Computed values

When solid Y(C12H22NO2)3 (C12H22NO2 has SMILES CCC(C=C([O-])C(C)(C)C)=NCCOC) (molecular crystal, space group P21/c, Z = 4 in the primitive cell, hypothetical structure based on the Er analogue) is calculated with rev-vdW-DF2, the Y-O bond length (avg.) is 2.285 Å, the Y-N bond length (avg.) is 2.491 Å, the shortest intermolecular O···H distance is 2.37 Å, the min. intermol. H-H dist. is 2.15 Å and the shortest intermolecular C···H distance is 2.74 Å.